DFT results

Q: What does DFT (r2SCAN) give for a P vacancy near the interface of Al2O3 on In-terminated InP(001) (1.9 Å into the InP from interface 2, the lower cation-terminated (001) face of InP against Al2O3, at a site bonded to 4 In) (remark: one site in one model; one charge is only metastable; the same calculation in HSE06 missed its lab check)?
A: The thermodynamic charge-state transition energy (-1/-2) from the valence band top of InP is 1.44 eV and the thermodynamic charge-state transition energy (-2/-3) from the valence band top of InP is 1.47 eV.